Hf3PdAg2 [P4/mmm] was studied in HSE06, where its theoretical band gap equals 0.00 eV.

Within BEEF-vdW, IrSbSe [Pmn21] (remark: doubtful: the gap is so narrow that the bands may be crossed or inverted) is found to have a theoretical band gap of 0.08 eV.

Cu2Ga2Se3S [C2] (2 GPa) was studied in GW (G0W0 from HSE06), where its theoretical band gap equals 1.65 eV. Experiment gives CuGaS0.5Se1.5 (alloy, I-42d) at ambient pressure an optical gap of 1.67 eV (absorption).

Au3TaSe2Te2 [Cmm2] (at the lattice parameters of Ag3TaSe2Te2) was studied in r2SCANh, where its theoretical band gap equals 1.25 eV.